According to r²SCAN on r²SCAN+rVV10 geometries, a surface Al atom (bonded to 3 O, and to N of the adsorbate; 0.3 Å above the adsorbate-free surface's top heavy atom) beside intact adsorbed HNEtMe on clean α-Al2O3(0001) (surface concentration Γ = 0.73 nm⁻²) has a ground-state partial charge on Al from Bader analysis of 2.46 e and an Al Bader charge (core-hole state, incl. hole charge) of 2.94 e.
At the r2SCAN level, arsenic-site selenium in zincblende aluminium arsenide in F-43m (charge +1, atom: Al with 3 As at 2.44 Å and 1 Se at 2.55 Å, 2.6 Å from the defect) shows a ground-state q_Bader(Al) of 2.00 e and an Al Bader charge variation ΔQ with respect to the perfect lattice of 0.01 e.